{"formula": "4H-carborundum", "case": "defect pair of a F-on-C substitution and a vanadium-on-Si substitution, 4H polytype, charge -1, spin 3/2, on the hexagonal site of Si and the quasi-cubic site of C, about Cs symmetry, nucleus: Si with 3 C at 1.86 to 1.93 Å, 2.77 Å from the atom with the most spin, mean of 2 alike", "xc": "DD-PBE0 on HSE06 geometries", "local spin population from Voronoi analysis [electrons]": 0.136}
{"formula": "zinc-blende gallium monoarsenide", "case": "Te-vacancy pair (TeAs–VGa), charge -1, spin 1/2, about Cs symmetry, nucleus: Ga with 4 As at 2.45 to 2.48 Å, 2.45 Å from the atom with the most spin, mean of 2 alike", "xc": "r²SCAN on HSE06 geometries", "remark": "sensitive to the k-mesh", "local spin population from Voronoi analysis [electrons]": 0.016}
{"formula": "monoclinic HfO2", "sg": "P21/c", "case": "In on Hf's site next to Sn on Hf's site, charge 0, spin 1/2, about C1 symmetry, nucleus: O with 3 Hf at 2.04 to 2.19 Å, 2.68 Å from the atom with the most spin", "xc": "r²SCAN on HSE06 geometries", "remark": "a lower, rearranged state exists", "local spin population from Voronoi analysis [electrons]": 0.080}
{"formula": "beta-gallium sesquioxide", "sg": "C2/m", "case": "Si-Zn pair (SiGa–ZnGa), charge +1, spin 1/2, on the Ga site with 4 O at a mean 1.84 Å and the Ga site with 4 O at a mean 1.84 Å, about C1 symmetry, nucleus: Ga with 4 O at 1.82 to 1.87 Å, 3.25 Å from the atom with the most spin", "xc": "DD-PBE0 on HSE06 geometries", "local spin population from Voronoi analysis [electrons]": -0.003}
{"formula": "HfSiO4", "sg": "I41/amd", "case": "La on Hf's site next to interstitial H, charge +1, spin 1/2, about C1 symmetry, nucleus: Hf with 8 O at 2.03 to 2.30 Å, 2.08 Å from the atom with the most spin", "xc": "r²SCAN on HSE06 geometries", "remark": "the defect's images may have set the spin's place", "local spin population from Voronoi analysis [electrons]": -0.011}
{"formula": "diamond cubic elemental silicon", "case": "defect pair of a substitutional Au atom and a vanadium interstitial, charge +2, spin 1, about C2v symmetry, nucleus: Si with 4 Si at 2.34 to 2.42 Å and 1 V at 2.47 Å, 2.47 Å from the atom with the most spin, mean of 2 alike", "xc": "PBEsol on HSE06 geometries", "local spin population from Voronoi analysis [electrons]": 0.046}
{"formula": "monoclinic zirconium(IV) oxide", "sg": "P21/c", "case": "Cl-Sr pair (ClO–SrZr), charge -2, spin 1/2, on the O site with 3 Zr at a mean 2.09 Å, about C1 symmetry, nucleus: Zr with 7 O at 2.05 to 2.27 Å, 5.57 Å from the atom with the most spin", "xc": "DD-PBE0 on HSE06 geometries", "local spin population from Voronoi analysis [electrons]": 0.004}
{"formula": "zinc-blende gallium monophosphide", "case": "Mg-vacancy pair (MgGa–VP), charge +1, spin 1/2, about C3v symmetry, nucleus: P with 4 Ga at 2.36 to 2.37 Å, 5.78 Å from the atom with the most spin, mean of 3 alike", "xc": "DFT-HSE06", "remark": "this charge is never the stable one", "local spin population from Voronoi analysis [electrons]": 0.007, "spin-up minus spin-down p occupation in the atom's PAW sphere [electrons]": 0.004}
{"formula": "hexagonal lanthanum sesquioxide", "case": "Y-O pair (Y_La–O_i), charge -1, spin 1/2, about Cs symmetry, nucleus: La with 7 O at 2.38 to 2.84 Å, 3.55 Å from the atom with the most spin, mean of 2 alike", "xc": "r²SCAN on HSE06 geometries", "remark": "this charge is never the stable one", "local spin population from Voronoi analysis [electrons]": -0.003}
{"formula": "alpha-aluminum(III) oxide", "case": "C-C pair (CO–CO), charge +1, spin 1/2, about C1 symmetry, nucleus: Al with 5 O at 1.86 to 1.98 Å and 1 C at 2.04 Å, 2.04 Å from the atom with the most spin", "xc": "r²SCAN on HSE06 geometries", "local spin population from Voronoi analysis [electrons]": 0.031}
{"formula": "wurtzite aluminium nitride", "case": "Ru-on-Al substitution (RuAl), charge -2, spin 3/2, about C3v symmetry, nucleus: Ru with 4 N at 2.16 to 2.21 Å, part of the defect and with the most spin", "xc": "r²SCAN on HSE06 geometries", "local spin population from Voronoi analysis [electrons]": 2.206}
{"formula": "HfZrO4 (hafnium zirconate)", "sg": "Pc", "case": "Mg-Ta pair (MgHf–TaHf), polar orthorhombic phase, Hf and Zr in alternate (001) planes, charge 0, spin 1/2, about C1 symmetry, nucleus: Hf with 7 O at 2.02 to 2.27 Å, 2.27 Å from the atom with the most spin", "xc": "DFT-HSE06", "local spin population from Voronoi analysis [electrons]": -0.011, "spin-up minus spin-down p occupation in the atom's PAW sphere [electrons]": -0.001, "N_d↑ − N_d↓ in the atom's PAW sphere [electrons]": -0.011}